DFT-HSE06 run on alpha-arsenic telluride, iodine incorporated on the tellurium sublattice (ITe), 4i site, CN = 3 (As), mean d = 2.82 Å finished: shortest I–As bond length, q = +1 = 2.66 angstrom, I off-site displacement, q = +1 = 0.09 angstrom, shortest I–As bond length, q = -1 = 3.04 angstrom, I off-site displacement, q = -1 = 0.10 angstrom